DFT results

transition-state theory on optB88-vdW//r2SCAN+rVV10 (no better than guessing on published processes) gives the initial uptake of HfCl4 with no inhibitor on wurtzite CoO(0001) with 5.7 bridging OH per nm² (a model of cobalt's native oxide) versus amorphous SiO2 with 4.1 OH per nm² (P_prec = 10 Pa) (remark: r2SCAN+rVV10 missed its lab check on sticking probabilities; first steps on ideal surfaces, not a film's selectivity; one patch of a glass that a learned potential made; the slab has a lower form; this approach missed its lab check on selectivity; this method nearly closes the oxide's gap; uptake on oxidised Co may be too high) a lg of the uptake rate on surface-oxidised Co relative to that on SiO₂, at 150 °C of 0.0, a lg of the uptake rate on surface-oxidised Co relative to that on SiO₂, at 250 °C of 0.0 and a lg of the uptake rate on surface-oxidised Co relative to that on SiO₂, at 350 °C of 0.1.